HSE06 gives Ag2TlGaO4 in P-3m1 an atomic volume of 14 Å³ per atom.

LDA predicts that Ag2AlBSe4 in I-4 has an atomic volume of 21 Å³ per atom.